Computed values

Within DFT-HSE06, Y on C's site in C (space group Fd-3m) (charge 0, spin 1/2, about Cs symmetry, nucleus: Y with 12 C at 1.94 to 2.65 Å, part of the defect, 1.94 Å from the atom with the most spin) (remark: hardly checked against measurements for such a metal; the orbital term is left out, and may be large; the isotropic part lacks core polarization) is found to have a smallest-magnitude principal value of the ⁸⁹Y hyperfine tensor of 29.5 MHz, an intermediate-magnitude principal component of A(⁸⁹Y) of -34.7 MHz and a ⁸⁹Y principal hyperfine coupling constant (largest in magnitude) of 36.4 MHz.
Within DFT-HSE06, a Hf-for-Y substitution next to a Hf-for-Y substitution in cubic Y$_2$O$_3$ (charge -1, spin 1/2, on the Y site with 6 O at a mean 2.28 Å and the Y site with 6 O at a mean 2.28 Å, about C1 symmetry, nucleus: Y with 6 O at 2.27 to 2.39 Å, with the most spin) (remark: hardly checked against measurements for such a metal; the orbital term is left out, and may be large; the isotropic part lacks core polarization) is found to have a smallest-magnitude principal value of the ⁸⁹Y hyperfine tensor of -31.8 MHz, an intermediate-magnitude principal component of A(⁸⁹Y) of -32.8 MHz and a ⁸⁹Y principal hyperfine coupling constant (largest in magnitude) of -43.7 MHz.